crystal & space group & functional & result \\
\hline
SnC6P2H18Cl4 & P21/c & r²SCAN & ρ 1.77 g/cm^3; ΔE vs. competing phases -4 meV atom⁻¹; cohesive energy 3.73 eV atom⁻¹ \\
Pd₅Cu₂Au₅ & C2/m & r²SCAN & ρ 14.73 g/cm^3; ΔE vs. competing phases 17 meV atom⁻¹; cohesive energy 3.90 eV atom⁻¹; DOS at the Fermi level 0.41 per eV per atom \\
Cu₂ZnO₄ & I4₁/amd & r²SCAN & ρ 5.57 g/cm^3; ΔE vs. competing phases 41 meV atom⁻¹; cohesive energy 3.81 eV atom⁻¹ \\
NiIrSi & Pnma & r²SCAN & ρ 12.80 g/cm^3; ΔE vs. competing phases 30 meV atom⁻¹; cohesive energy 6.03 eV atom⁻¹; DOS at the Fermi level 0.60 per eV per atom \\
yavapaiite-type BaGe(PO₄)₂ & - & HSE & theoretical minimum vertical gap between the valence and conduction bands 6.65 eV; theoretical SOC-corrected band gap 6.54 eV \\
CuMg2InS4 & Pmn21 & r²SCAN & STH binding energy 0.04 eV; hole polaron level above the VBM 0.15 eV \\
(103) CaZn₂Si₂ surface & I4/mmm & r2SCAN+rVV10 & E_vac − EF 4.14 eV \\
Sc₄GeTe₄ & C2/m & r2SCAN+rVV10 & ρ 5.30 g/cm^3; ΔE vs. competing phases 4 meV atom⁻¹; cohesive energy 4.76 eV atom⁻¹; DOS at the Fermi level 0.09 per eV per atom \\
TiSn₃O₈ & Immm & derived from HSE06, and from the study of doping limits (r2SCAN, against HSE06's band edges) & energy span from the hole-doping limit to the electron-doping limit 3.63 eV \\
(011̄8) Zr₄C₃N surface & R3̄m & r²SCAN & surface energy γ 1.66 J m⁻² \\
(112̄0) CuPt-type In₀.₅Ga₀.₅P surface & - & r²SCAN & surface energy γ 0.71 J m⁻² \\
C3A & R3̄m & r2SCAN+rVV10 & net magnetization 0.00 μ_B/atom \\
stannite CuZn₂InS₄ & I4̄2m & the study of doping limits (r2SCAN, against HSE06's band edges) & upper limit of the Fermi level under n-type doping, measured down from the CBM 0.43 eV; p-type doping limit above the VBM 0.43 eV; larger of the n-type and p-type doping limits 0.43 eV \\
PbGe₃Se₄ & Pm & DD-r2SCANH with spin-orbit coupling & theoretical band gap 0.94 eV \\
Nb2Cr2C3 & C2/m & GGA-PBEsol & ΔHf -0.45 eV atom⁻¹ \\
BaAlGeH & P3m1 & r²SCAN & elastic shear modulus 41 GPa; E 96 GPa \\